We ran r2SCAN+U on Gd<sub>7</sub>V<sub>8</sub>MoF<sub>48</sub> (space group C2/m) and found that its calculated VBM–CBM gap is 1.8 eV.